Simulation summary

amorphous In-Ga oxide (In:Ga = 1:1), H atom (of a hydroxyl; nearest O at 0.992 and 1.68 Å; its O has Ga at 1.85 Å (which has 4 O), In at 2.14 Å (3 O)) at interstitial H (charge -1; as a hydroxyl; nearest metals Ga at 2.3 Å, In at 2.5 Å, In at 2.8 Å, In at 3.1 Å and In at 3.4 Å) | LAK on r2SCAN geometries (remark: such values missed their lab check, which had only other elements; a learned potential made the glass; metals trap two of the electrons, and in HSE06 such forms are almost never as stable as charge +1; includes a lasting rearrangement of the glass) | nuclear quadrupole coupling constant C_Q of ²H 0.205 MHz | EFG tensor asymmetry 0.16
wurtzite Al<sub>0.75</sub>Sc<sub>0.25</sub>N doped with 16.7% La on the cation sites, (0001) film, -3% biaxial strain, one Al<sub>28</sub>Sc<sub>12</sub>La<sub>8</sub>N<sub>48</sub> SQS, single-domain | r2SCAN+rVV10 (remark: this method missed its lab check) | piezoelectric charge constant d<sub>33</sub>,f of a clamped film, perpendicular to the film plane 4.39 pm/V
SiO<sub>2</sub>(101) surface (α-cristobalite) bearing 4.9 OH/nm² as single silanols, reaction O-HfCl3* + OH → O-HfCl2(OH)* + Cl (ligand's substitution by a radical; following O-H* + HfCl4 → O-HfCl3* + HCl; the grafted Hf is bonded to one O and one OH of the surface), 1.63 nm² surface cell | HSE06-D3(BJ)//r2SCAN+rVV10 (remark: not checked against measurements) | reaction energy ΔE, separated reactants → separated products -0.42 eV | energy of the adsorbed products relative to the separated reactants, before desorption -0.71 eV | E<sub>des</sub> (product) 0.29 eV
CH<sub>3</sub>CH<sub>2</sub>CH<sub>2</sub>CH adsorbed on the Si-terminated Mo<sub>3</sub>Si(110) surface | RPBE//rev-vdW-DF2 (remark: the same calculation in rev-vdW-DF2 missed its lab check) | ΔE<sub>form</sub> (ref. CH<sub>4</sub>(g) and H<sub>2</sub>(g)) 3.80 eV
SiCl adsorbed on the Ir(111) surface | rev-vdW-DF2 (remark: this method missed its lab check) | reaction energy to form it from the gases SiH<sub>4</sub>, HCl and H<sub>2</sub> -3.06 eV
OH-terminated amorphous Al<sub>2</sub>O<sub>3</sub> (7.2 OH nm⁻²), inhibitor layer of benzoic acid (bound by PhCOOH + OH* → C7H5O2* + H2O), 1.11 nm² supercell | optB88-vdW//r2SCAN+rVV10 (remark: r2SCAN+rVV10 missed its lab check on layers' densities and losses; one patch of a glass that a learned potential made; the slab has a lower form) | saturation uptake per unit area, until sites run out or further molecules gain over 1.0 eV less than the first 4.5 molecules per nm²
the reaction TaI5* → TaI4* + I* on Si-terminated TaSi2(10-12) | harmonic transition-state theory on optB88-vdW//rev-vdW-DF2 (remark: the same calculation in rev-vdW-DF2 missed its lab check on barriers; the surface itself rearranges; the saddle has no imaginary mode on a rigid slab; the saddle is mainly another motion than the bond's breaking; further bonds break past the saddle) | log₁₀(k_−1/s⁻¹), reverse step, per site with θ = 1 for each reacting adsorbate, T = 300 °C 0.1
clean GaP(110) surface, reaction Mg(C5H5)2(g) → MgC5H5* + C5H5* (dissociative adsorption; MgC5H5 goes to the Ga atom and C5H5 to the P atom) at two top atoms that surface each other across a trough (bare Ga and bare P), 1.25 nm² surface cell | HSE06-D3(BJ)//r2SCAN+rVV10 (remark: r2SCAN+rVV10 missed its lab check on barriers; the saddle covers only part of the step) | energy barrier measured from the adsorbed state 0.94 eV | E<sub>TS</sub> relative to separated reactants -0.39 eV | reverse barrier (from the adsorbed state) 0.35 eV | overall activation energy, largest rise from any state to a later one 0.94 eV
In-Ga-Zn oxide (amorphous, 2:1:1 metal atomic ratio), O atom (bonded to 1 In and 2 Ga; 3.43 Å from the defect) at an O vacancy (charge +2; the missing O was bonded to 2 In and 1 Ga; nearest metals In at 2.2 Å, Ga at 2.9 Å, Zn at 3.2 Å, In at 3.4 Å and Ga at 3.8 Å) | HSE06 on r2SCAN geometries (remark: such values missed their lab check; a learned potential made the glass) | ¹⁷O NMR quadrupolar coupling parameter C_Q 5.58 MHz
CdTe (cadmium(II) telluride) [F-43m], under uniaxial tension along [110], all other stress components relaxed | r²SCAN | true stress σ at a tensile strain of 26.2% 4.84 GPa | true stress σ at a tensile strain of 27.5% 4.72 GPa
In-Ga-Zn oxide (amorphous, 2:2:1 metal atomic ratio), O atom (bonded to 1 In and 2 Ga; 2.90 Å from the defect) at interstitial H (charge +1; as a hydroxyl; nearest metals Ga at 2.4 Å, Zn at 2.6 Å, In at 2.7 Å, Ga at 2.8 Å and In at 2.9 Å) | LAK on r2SCAN geometries (remark: such values missed their lab check; a learned potential made the glass) | ¹⁷O NMR quadrupolar coupling parameter C_Q 4.95 MHz
CH<sub>2</sub>CCHCCH(ads) → CH<sub>2</sub>CCH(ads) + CHC(ads) on RuAl(100) with Al termination | rev-vdW-DF2 (remark: this method missed its lab check) | forward activation barrier from the adsorbed reactant 1.33 eV | E<sub>TS</sub> relative to the gas-phase reactant -1.74 eV
SiClN(CH<sub>3</sub>)<sub>2</sub>(a) → N(CH<sub>3</sub>)<sub>2</sub>(a) + SiCl(a), NiSi(111), Ni/Si termination | harmonic transition-state theory on optB88-vdW//rev-vdW-DF2 (remark: the same calculation in rev-vdW-DF2 missed its lab check on barriers; the surface itself rearranges; the saddle has no imaginary mode on a rigid slab; the barrier may be too low, as DFT didn't follow the whole path) | log10 of the rate constant of the forward reaction in s⁻¹ at 200 °C 8.6 | log10 of the rate constant of the forward reaction in s⁻¹ at 300 °C 9.3 | log10 of the rate constant of the forward reaction in s⁻¹ at 400 °C 9.9
the reaction 2 Al3Ti(s) + Al(CH3)2Cl(g) → 1/3 AlCl3(s) + 2 TiC(s) + 20/3 Al(s) + 3 H2(g) | optB88-vdW//rev-vdW-DF2 (remark: this method missed its lab check, putting depositions too far uphill) | reaction energy (electronic) -0.08 eV | reaction free energy ΔG(T = 200 °C, p<sub>i</sub> = 1 bar for each gas) -1.37 eV | reaction free energy ΔG(T = 300 °C, p<sub>i</sub> = 1 bar for each gas) -1.53 eV | reaction free energy ΔG(T = 400 °C, p<sub>i</sub> = 1 bar for each gas) -1.69 eV
the reaction chain-C6* → 2 CCC* on Rh(211), chain-C6: a chain of bare carbon atoms | rev-vdW-DF2 | transition-state C–C bond length for the bond being broken 2.23 angstrom | magnitude of the TS imaginary frequency with the slab atoms held fixed 425 cm^-1 | q<sub>ads</sub>(TS), net Bader charge -1.48 e | zero-point energy correction to the forward activation energy -0.06 eV
amorphous InGaZnO<sub>4</sub> with a low mass density of 4.75 g cm⁻³, Ga atom (bonded to 4 O; 3.60 Å from the defect) at interstitial H (charge -1; as H on metal; nearest metals Ga at 1.6 Å, In at 2.3 Å, Zn at 2.7 Å, Ga at 3.0 Å and Ga at 3.0 Å) | r²SCAN (remark: such values missed their lab check; a learned potential made the glass; usually not the lowest form at this charge; includes a lasting rearrangement of the glass; the sign means little, as η is near 1) | quadrupole interaction constant C_Q of the ⁷¹Ga nucleus 14.8 MHz | EFG tensor asymmetry 0.92
AlCu<sub>3</sub> [Pmmn], V<sub>Cu</sub>, C<sub>s</sub> site of multiplicity 4, mirror plane normal to a, lattice parameter a smaller than b | RPBE + dilute-defect thermodynamics (remark: the same calculation in r2SCAN missed its lab check on diffusion in compounds) | E<sub>f</sub>^eff (300 °C, stoichiometric) 0.91 eV | E<sub>f</sub>^eff (300 °C, 0.2 at.% excess Al) 0.85 eV | E<sub>f</sub>^eff (300 °C, 0.2 at.% excess Cu) 0.98 eV
substitutional Ga on the Si site 3.5 Å below the Ni-terminated δ-Ni<sub>2</sub>Si(100) surface, indexed with b < a < c | BEEF-vdW on rescaled rev-vdW-DF2 geometries (remark: the same calculation in rev-vdW-DF2 missed its lab check on pure metals; the clean slab may be magnetic) | ΔE<sub>sub</sub> (Ga from GaH<sub>3</sub>(g) − 3/2 H<sub>2</sub>(g), Si to Si(s)) -0.77 eV
amorphous Ga<sub>2</sub>O<sub>3</sub>, O atom (bonded to 3 Ga; 3.98 Å from the defect) at an O vacancy holding two H (charge 0; as two H on metals; the missing O was bonded to 4 Ga; nearest metals Ga at 1.8 Å, Ga at 2.1 Å, Ga at 2.2 Å, Ga at 2.3 Å and Ga at 3.2 Å) | r²SCAN (remark: such values missed their lab check; a learned potential made the glass) | ¹⁷O NMR quadrupolar coupling parameter C_Q 5.43 MHz | EFG tensor asymmetry 0.52
gaseous C2F5Cl, name: chloropentafluoroethane | B2GP-PLYP-D3(BJ)//ωB97X-D3(BJ) (remark: not checked against measurements) | adiabatic electron affinity EA_ad (pronounced bond stretching in the anion) 0.66 eV | VDE (pronounced bond lengthening in the anion) 3.16 eV
GaAs (gallium monoarsenide) [F-43m], ordered alloy with Sb substituting for 1 of 4 As atoms, neutral Ga<sub>4</sub>As<sub>3</sub>Sb supercell, space group P-43m, uniaxial tension along [111], all other stress components relaxed | r²SCAN (remark: not checked against measurements; earlier instabilities weren't tested) | ideal tensile strength σ<sub>ideal</sub> at the first Cauchy stress maximum 11.7 GPa | critical engineering strain ε<sub>c</sub> at peak tensile stress 15 % | relative change in ideal tensile strength (ITS) compared with the undoped material -10.9 %
a 2-atom Zn cluster on monolayer WSe2, unreacted with the surface | PBEsol (remark: the same calculation in r2SCAN+rVV10 missed its lab check) | energy of the heaped or upright form less the flat-lying form 0.22 eV
Ru(EtCp)2 adsorbed on bare Cu2O(111), non-dissociative adsorption, θ = 0.81 nm⁻² | RPBE-D3//r2SCAN+rVV10 (remark: not checked against measurements; the surface is metastable, as it has a lower form) | adsorption energy (negative if bound) -1.81 eV
monoclinic HfO2 [P21/c], N on O's site next to interstitial H, on the O site with 3 Hf neighbours at a mean 2.08 Å, net spin 1 μB at charge +3 and 0 μB at charge +2, in a metastable form at charge +2 | HISS (remark: one charge is never the lowest (negative U); it has rearranged away from the named sites; the pair isn't bound at some charges) | generalized coordinate change ΔQ, charge states +3/+2 4.58 amu^½ Å | largest atomic displacement between the +3 and +2 charge states 0.40 angstrom
amorphous In-Ga-Zn oxide (In:Ga:Zn = 4:2:3), 24 Zn atoms, defect-free, quenched sample 5 | r²SCAN (remark: not checked against measurements; a learned potential made the glass) | average initial-state Zn 1s binding energy shift of the 19 atoms coordinated by 4 O, relative to the average over all Zn atoms 0.08 eV | average initial-state Zn 1s binding energy shift of the 5 atoms coordinated by 5 O, relative to the average over all Zn atoms -0.32 eV
ethylenediamine-promoted hydrolytic cleavage of the Si–N bond of SiF<sub>3</sub>-NHSiH<sub>3</sub> (a cluster representing silicon nitride) in water, 3 additional explicit H₂O, etchant at 1 mol L⁻¹, alternative pathway (associative) rather than the lowest found | ωB97M-V/SMD//B3LYP-D4 (remark: this method missed its lab check; rough, as a constrained structure stands in for a saddle; ωB97M-V's Si-N barriers are far below those from measured etch rates) | ΔG‡ at 25 °C (maximum rise in G from the reactants or any prior minimum) 64.1 kJ mol⁻¹
Pt(CH2)(CH3)2Cp adsorbed on Si-terminated PtSi(011) (axes b < a < c) | rev-vdW-DF2 | minimum bond length from adsorbed-species platinum to surface silicon 2.48 angstrom | minimum bond length from adsorbed-species carbon to surface silicon 1.90 angstrom | longest Pt–C bond in the adsorbed species 2.46 angstrom | largest C-C bond length inside the adsorbate 1.51 angstrom
LaF3(0001), reaction La(acac)* + F* + Hacac(g) → La(acac)2* + HF(g) at a top La atom (originally bonded to 9 F), 1.33 nm² cell | HSE06-D3(BJ)//r2SCAN+rVV10 (remark: not checked against measurements; a state may be metastable) | ΔE<sub>uptake</sub> of the ligand -0.02 eV
monoclinic ZrO2 [P21/c], interstitial O, charge -2, atom: Zr with 8 O at 2.06 to 2.39 Å, 2.1 Å from the defect | r²SCAN | Zr Bader charge q (ground state) 2.63 e | Bader charge difference Δq of Zr (defective minus pristine crystal) -0.03 e
zincblende boron nitride, Sb<sub>B</sub>, q = +2, defect density 1×10²⁰ cm⁻³, without phonon-carrier scattering | PBEsol (partly with r2SCAN force constants) + T-matrix and Boltzmann transport (remark: the same calculation in r2SCAN missed its lab check on dopants that give free carriers; from a small supercell, whose images affect the defect strongly) | κ<sub>L</sub> (300 K, defect mass perturbation only) 334 W/(m·K)
MoSi2 [I4/mmm], W migration by the vacancy mechanism, on Mo's site, paired with a vacancy of Mo | r²SCAN (remark: this method missed its lab check; may not be converged with the cell's size; a structure wasn't relaxed in its final electronic state) | extrinsic diffusion activation energy (fixed vacancy concentration) 6.77 eV
dissociation of MoCl<sub>2</sub>I into MoCl<sub>2</sub> and I in the gas phase | B2GP-PLYP-D3(BJ)//ωB97X-D3(BJ) (remark: not checked against measurements) | bond dissociation energy (BDE) at 0 K 2.78 eV